| Crystal | Space group | Theory | net spin moment [Bohr magnetons per atom] |
|---|---|---|---|
| Mn₂Ba₂P₂O | R-3m | r2SCAN meta-GGA | 0.00 |
| Re₃Cl₁₃ | P1 | r2SCAN+rVV10 | 0.00 |